First-principles data

aqueous [Ce(C5H7O2)(OH)(H2O)5]⁺, dodecahedral, doublet, ligand bound by 2 carbonyl O; ligand, in any protonation state: acetylacetonate | B3LYP-D4/C-PCM with 12 explicit outer waters | mean bond length from Ce to the ligand's carbonyl O 2.493 Å | mean bond length from Ce to hydroxide 2.382 Å | mean bond length from Ce to water 2.633 Å | number of hydrogen bonds donated to the outer waters 8 | number of hydrogen bonds accepted from the outer waters 6
gas-phase IrOI2 fragmenting into IrOI and atomic iodine | CCSD(T)//ωB97X-D3(BJ) (remark: not checked against measurements; some of this molecule's thresholds have a large triples correction; includes a large, rough spin-orbit shift; a ground state's spin is unsure) | bond dissociation energy at 0 K 2.17 eV
[HCl···cyclo-(CH2SiH2CH2SiH2)]‡ transition state on the gas-phase pathway to CH3SiH2CH2SiH2Cl, singlet path; second reactant: a molecular model of a carbosilane ring of two Si; surface modeled: a low-k organosilicate | ωB97X-D3(BJ) | H-Cl distance (breaking bond) 1.80 Å | H-Cl Mayer bond order (breaking bond) 0.30 | Si-C distance (breaking bond) 2.12 Å | Si-C Mayer bond order (breaking bond) 0.56 | H-C distance (forming bond) 1.23 Å | H-C Mayer bond order (forming bond) 0.54
B1 magnesium oxide, nitrogen-on-oxygen substitution, global-minimum configuration found for each charge state | DFT-HSE06 (remark: the supercell may bias an open shell's anisotropy; not checked against measurements) | change in formation energy at a hydrostatic volume change of -1.5% (charge 0) 49 meV | change in formation energy at a hydrostatic volume change of +1.5% (charge 0) -48 meV | change in formation energy at -2% biaxial strain in the (001) plane in the most favourable orientation (charge 0) 96 meV | change in formation energy at +2% biaxial strain in the (001) plane in the most favourable orientation (charge 0) -82 meV | change in formation energy at -1% strain under uniaxial stress along [110] in the most favourable orientation (charge 0) -5 meV | change in formation energy at +1% strain under uniaxial stress along [110] in the most favourable orientation (charge 0) -47 meV
gas-phase reaction SiCp(NMe2)3 → SiCp(NMe2)2 + NMe2 | r2SCAN-D4//PBE0-D3(BJ) (remark: not checked against measurements) | bond dissociation enthalpy at 298 K 361.1 kJ/mol
aqueous cleavage of the Si-Si bond of Si(OSiH3)(SiH3)2-SiH3 (a cluster model of silicon under its native oxide) by F⁻, plus 3 explicit H2O, etchant conc. 1 M, proceeding associatively | ωB97M-V/C-PCM//B3LYP-D4 (remark: this method missed its lab check) | Gibbs energy barrier at 25 °C (largest rise from the reactants or any minimum reached first) 83.5 kJ/mol | log10 of the Eyring rate per bond in s⁻¹ (25 °C, 1 mol/L of etchant) -1.8
bare monoclinic HfO2(-111), one impact of a neutral 15 eV Ar atom, incident along the normal, on a line that passes 0.80 Å from O 1.2 Å below the top and 1.59 Å from Hf 1.2 Å below the top, slab at 0 K, at the moment of the greatest force on the projectile | PBEsol on r2SCAN geometries (remark: not checked against measurements; one trajectory, not a mean) | potential energy (relative to the slab at rest and the projectile far away) 8.28 eV
a shorted capacitor of tetragonal (P4mm) KNbO3 (001) between TiC(001) electrodes, 16 cation planes thick, ending in NbO2 below and KO above, rock-salt TiC strained to fit the film, abrupt single-domain model, polarized toward the top interface | r2SCAN+rVV10 (remark: not checked against measurements; the electrode is strained by up to 8.1%; sensitive to the k-mesh; carriers spilled into the film in r2SCAN+rVV10, so barriers and fields reflect a pinned band edge, not the interface) | out-of-plane electric field in the film (negative if it opposes the polarization) -2.0 MV/cm
bare (111)-oriented iridium surface, surface Ir atom (bonded to 9 Ir, and to Br of the adsorbate; level with the adsorbate-free surface's top heavy atom; one of 3 alike) beside adsorbed atomic Br, coverage = 0.98/nm2 | RPBE ΔSCF on r2SCAN+rVV10 geometries | core-level Ir 4f7/2 binding energy (from the Fermi level, calibrated to one measured line) 60.45 eV | core-level Ir 4f7/2 binding-energy shift (relative to the substrate's own line) -0.35 eV
OH-terminated amorphous SiO2 (4.1 OH nm⁻²), reaction [C2H3O2]* + Mo(PhEt)2 → [C2H3O2]Mo(PhEt)* + PhEt (Mo(PhEt)2 = bis(ethylbenzene)molybdenum) at a full inhibitor layer of acetic acid (bound by AcOH + OH* → C2H3O2* + H2O; 3.4 per nm²), less one molecule per cell,, surface cell area 1.45 nm², p = 10 Pa | transition-state theory on r2SCAN+rVV10 (remark: not checked against measurements; from a constrained structure, not a true saddle; one patch of a glass that a learned potential made; the constraint may raise the top; the products lie above the transition state; the slab has a lower form; with estimated vibrations) | log10 of the reaction probability per collision (250 °C) -17.5
gas-phase reaction Sr(NEt2)2 → SrH(NEt2) + EtN=CHMe | transition-state theory on CCSD(T)//PBE0-D3(BJ) (remark: not checked against measurements; the saddle lies below the separated products) | log10 of the high-pressure rate constant in s⁻¹ (200 °C) 2.0 | log10 of the high-pressure rate constant in s⁻¹ (300 °C) 4.8 | log10 of the high-pressure rate constant in s⁻¹ (400 °C) 6.1
gaseous CF3CF2CF2CF2CF2 | ωB97M-V//ωB97X-D3(BJ) (remark: not checked against measurements) | adiabatic electron affinity 2.18 eV